With rev-vdW-DF2, we obtain for Al(C2H5)3 adsorbed on Al-terminated RuAl(100) precovered with 1.9 tmm per nm² (1.07 nm² cell, tmm: trimethylenemethane) a net Bader charge of the adsorbate of -0.36 e, a Δφ on adsorption of -0.15 eV and a top harmonic vibrational frequency of the adsorbed species of 3010 cm⁻¹. Calculations on MoCpN(CO)2 adsorbed on Mo(110) with rev-vdW-DF2 yield a net Bader charge of the adsorbate of -2.79 e, a work-function difference between the surface with and without the adsorbate, one adsorbate per 1.75 nm² of -0.55 eV and a top harmonic vibrational frequency of the adsorbed species of 3161 cm⁻¹. With r2SCAN+rVV10, we obtain for CoCp2 adsorbed on β-Si3N4(0001) with 6.0 NH2 and 6.0 NH per nm² (coverage 0.67 per nm², intact) a net Bader charge of the adsorbate of -0.02 e, an E_vac(after adsorption) − E_vac(before adsorption) of 0.05 eV and an absolute Hirshfeld spin moment of the adsorbate of 1.00 μ_B. With rev-vdW-DF2, we obtain for CH3C(C)CH2 on the Si-terminated (110) surface of Mo5Si3 a net Bader charge of the adsorbate of -1.69 e, a work-function difference between the surface with and without the adsorbate, one adsorbate per 1.01 nm² of -0.46 eV and a top harmonic vibrational frequency of the adsorbed species of 3016 cm⁻¹. With r2SCAN+rVV10, we obtain for WF6 on the TiN(111) surface with a full monolayer of O substituting for the next N layer (coverage 1.08 per nm², intact) (remark: an idealized termination) a net Bader charge of the adsorbate of -0.03 e and a ΔΦ of 0.04 eV. With r2SCAN+rVV10, we obtain for N2O adsorbed on amorphous SiO2 with 4.1 OH per nm² (coverage 0.69 per nm², intact) (remark: one small patch, and a learned potential made the glass; the surface is metastable, as it has a lower form) a net Bader charge of the adsorbate of 0.01 e and an E_vac(after adsorption) − E_vac(before adsorption) of 0.00 eV. With rev-vdW-DF2, we obtain for atomic nitrogen adsorbed on ruthenium (0001) with nitrogen preadsorbed at 5.9 atoms/nm² (1.02 nm² cell) a net Bader charge of the adsorbate of -0.78 e, a Δφ on adsorption of 0.12 eV and a top harmonic vibrational frequency of the adsorbed species of 602 cm⁻¹. With rev-vdW-DF2, we obtain for cyclo[CCH2CCHCHCHCHCH] adsorbed on Si-terminated PtSi(011) (axes b < a < c) a net Bader charge of the adsorbate of -1.19 e, a work-function difference between the surface with and without the adsorbate, one adsorbate per 1.58 nm² of -0.64 eV and a top harmonic vibrational frequency of the adsorbed species of 3059 cm⁻¹.